First-principles data

Calculations on the point defect Zr_La in Ba₂LaRuO₆ (P-1) (1 out of 4) with r²SCAN (remark: not the ground state) yield a net spin moment of the cell of 11 μB and a largest spin moment on one atom of 1.723 μB.
Calculations on the point defect Ge_Bi in SrBi₂O₆ (P-31m) (1 out of 6) with LDA+U yield a net spin moment of the cell of 1 μB and a largest spin moment on one atom of 0.127 μB.